Calculated properties

| crystal | symmetry | theory | result |
|---|---|---|---|
| Ag$_{2}$AlCuO$_{4}$ | P2/m, no. 10 | r²SCAN | hole mass (along b) 0.96 m_e; hole mass (at 10° from c) 1.1 m_e; hole mass (at 10° from the normal to the bc plane) 7.7 m_e |
| CoRhSc$_{2}$ | P4/mmm, no. 123 | r²SCAN | interband ε2 (0.5 eV) 70; interband ε2 (0.75 eV) 54; interband ε2 (1 eV) 34; interband ε2 (1.25 eV) 21; interband ε2 (1.5 eV) 20; interband ε2 (2 eV) 15 |
| La2Ir3Ga | R-3m | r²SCAN | mean interband ε2 from 800 to 2500 nm 37 |
| AuMnZn$_{2}$ | I4/mmm, no. 139 | r²SCAN | plasma frequency 7.17 eV; rms Fermi velocity 10.3 ×10⁵ m/s; resistivity times mean free path 10.9 ×10⁻¹⁶ Ω m²; lowest plasma frequency 6.99 eV; highest plasma frequency 7.51 eV; resistivity times mean free path along best axis 9.91 ×10⁻¹⁶ Ω m² |